DFT (PBE) predicts that WMo in Cmmm (-1% biaxial strain in the (010) plane) has a lattice constant a of 3.139 Å, a lattice constant b of 4.534 Å, a lattice constant c of 4.447 Å, a density of 14.68 g/cm³, a mean distance to the nearest neighbour of 2.722 Å and a shortest distance from W to its first shell of neighbours of 2.722 Å.